First-principles data

crystal; space group; functional; formation energy [eV/atom]
ordered Mg2Si0.5Ge0.5; R-3m, rhombohedral; DFT-PBEsol; -0.2
BaPt2In; R-3m; DFT-HSE06; -0.8